Calculated properties

[DD-PBE0 on HSE06 geometries] β-silicon nitride, antisite N on the Si sublattice (NSi), charge -2, spin 1/2, about C1 symmetry, nucleus: Si with 4 N at 1.71 to 1.74 Å, 2.52 Å from the atom with the most spin: site spin magnetisation (Voronoi-cell integration) = 0.018 electrons
[DD-PBE0 on HSE06 geometries] α-Al2O3 (space group R-3c), P on Al's site, charge -3, spin 1/2, about C1 symmetry, nucleus: P with 2 O at 1.87 to 1.94 Å, part of the defect and with the most spin (remark: this charge is never the stable one): site spin magnetisation (Voronoi-cell integration) = 0.584 electrons
[HSE06] hafnium silicate (space group #141), vacant O site (VO), charge +1, spin 1/2, about Cs symmetry, nucleus: Hf with 7 O at 2.06 to 2.22 Å, 3.12 Å from the atom with the most spin (remark: this charge is never the stable one): site spin magnetisation (Voronoi-cell integration) = 0.037 electrons, p contribution to the site's PAW-sphere spin magnetisation = 0.001 electrons, d-orbital spin population in the atom's PAW sphere = 0.016 electrons
[HSE06] silicon, complex of a H interstitial defect and a substitutional C impurity (H_i–C_Si), charge 0, spin 1/2, about C3v symmetry, nucleus: Si with 4 Si at 2.31 to 2.35 Å, 2.31 Å from the atom with the most spin, mean of 3 alike: site spin magnetisation (Voronoi-cell integration) = 0.017 electrons, s-projected spin magnetization within the atom's PAW sphere = -0.002 electrons, p contribution to the site's PAW-sphere spin magnetisation = -0.006 electrons, d-orbital spin population in the atom's PAW sphere = 0.006 electrons